First-principles data

Tl recoil in GaSb under −1.2% strain
functional: PBEsol Born-Oppenheimer dynamics with relativistic knock-on kinematics
least electron energy that displaces: 473 keV

Tl knocked out of GaAs at −2% strain
functional: PBEsol Born-Oppenheimer dynamics with relativistic knock-on kinematics
least electron energy that displaces: 533 keV

Cd recoil in AlAs under +1.5% strain
functional: VASP (LDA)
least electron energy that displaces: 297 keV
energy of the Frenkel pair: 3.92 eV
barrier against return: 0.284 eV
pair's relaxation volume: -5.19 Å³